Simulation summary

K7BaHfNb7O24 in R3m, No. 160
functional: DFT (r2SCAN)
ΔEf: -2.89 eV atom⁻¹

Tl2BaHfTe4 in I-42m, No. 121
functional: HSEsol
computed direct band gap: 1.73 eV
computed band gap including spin-orbit coupling: 1.53 eV
density: 7.24 g/cm3
energy relative to competing phases: 96 meV atom⁻¹

MgSi12C12 in P3m1, No. 156, temperature: 300
functional: DFT (r2SCAN)
phonon thermal conductivity along the c axis at 300 K from r2SCAN Boltzmann transport calculations: 57.76 W/m·K

Li3AuCdAlAs3 in C2221, No. 20
functional: hybrid DFT (HSE06)
magnetization M: 0.00 μB per atom

Mn3Fe2N3 in I4/mmm, No. 139
functional: DFT (r2SCAN)
shear modulus: 101 GPa
E-modulus: 246 GPa

MgAgGa in Pnma, No. 62
functional: DFT (r2SCAN)
magnetization M: 0.00 μB per atom

CuAuAl2Te4 in I-42m, No. 121
functional: hybrid DFT (HSE06)
volume per atom: 28.7 Å^3/atom

AgGaP2Se6 in P-31c, No. 163
functional: HSE06+D3
ΔEf: -0.28 eV atom⁻¹